DFT results

r²SCAN run on YPd3 on InAlAs2(001) finished: areal energy density of the interface = 0.43 J/m²
HSE06 + SOC run on junction between InAs and Al0.1875Ga0.8125P0.0625Sb0.9375 on a (110) InAs substrate finished: conduction band offset Ec(Al0.1875Ga0.8125P0.0625Sb0.9375) − Ec(InAs) = 1.007 eV, valence band offset Ev(InAs) − Ev(Al0.1875Ga0.8125P0.0625Sb0.9375) = -0.508 eV, calculated band gap Eg of InAs = 0.300 eV, calculated band gap Eg of Al0.1875Ga0.8125P0.0625Sb0.9375 = 0.799 eV